Calculated properties

1. Si2CO2, sheet: hybrid DFT (HSE06) ionization potential (IP) 8.00 eV
2. Y3AlN4 (11-20) surface [R-3m], slab thickness = 6.7 Å: DFT (PBEsol) ionization potential (IP) 3.05 eV